Computed values

With r2SCAN+rVV10, we obtain for the reaction Ru(PhEt)(Et-chd·H)* + H2 → RuH(PhEt)(Et-chd·H)* + H* (with that H on an atom that held the fragment) on amorphous HfO₂ (6.7 OH/nm²) after the reaction O-H* + Ru(PhEt)(Et-chd) → O-Ru(PhEt)(Et-chd·H)* (lateral cell area: 1.19 nm²) (remark: not checked against measurements; one patch of a glass that a learned potential made; the precursor's own reaction is doubtful) a reaction energy to the adsorbed products, relative to the separated reactants of 1.04 eV.